Task: estimate the r²SCAN result for Si_db + H (site back-bonded to three Si) near the interface of a SiO<sub>2</sub> film on a Si(001) substrate (0.8 Å into the Si from interface 2) (remark: one site in one model; a lower structure may be missing; the same calculation in HSE06 missed its lab check).
Answer: binding energy E<sub>b</sub> (> 0 if bound) with respect to the H interstitial 7.1 Å deep in Si, for E<sub>F</sub> at the Si VBM 2.14 eV, binding energy with respect to the hydrogen interstitial 7.1 Å deep in the silicon (positive when bound) for a Fermi level in the middle of the silicon band gap 2.51 eV and binding energy with respect to the hydrogen interstitial 7.1 Å deep in the silicon (positive when bound) for a Fermi level at the silicon conduction band edge 2.35 eV

Q: What does r2SCAN+rVV10 give for SiMe3(OEt) adsorbed on bare Cu2O(111) (coverage 0.81 per nm², intact) (remark: not checked against measurements)?
A: The ΔE<sub>ads</sub> (negative means binding) is -1.31 eV.

Q: What does RPBE on rescaled rev-vdW-DF2 geometries give for outward diffusion of B at the Si-terminated tetragonal MoSi2(112) surface (1.2 B atoms/nm², from its most stable site 2.15 to 4.3 Å deep to that up to 2.15 Å deep) (remark: not checked against measurements; a lower route may have been missed)?
A: The energy barrier for the entire pathway, neglecting zero-point vibrational energy is 1.25 eV.

Q: What does RPBE//rev-vdW-DF2 give for the reaction CC(O)CO* → CC(C)O* + O* on Mo(111) (remark: not checked against measurements)?
A: The Δ<sub>r</sub>E for separately adsorbed species is -0.70 eV.